Compound, Functional, Hirshfeld partial charge on the Al atom of the first product [e], r(Br–H) for the bond formed in the second product [Å], Mayer bond index for the Br-H bond formed in the second product, Hirshfeld charge on Br in the second product [e]
AlH(CH2)(CH3) + HBr abstraction channel of the gas-phase Br + AlH(CH3)2 reaction, ωB97X-D3(BJ), 0.52, 1.42, 0.99, -0.10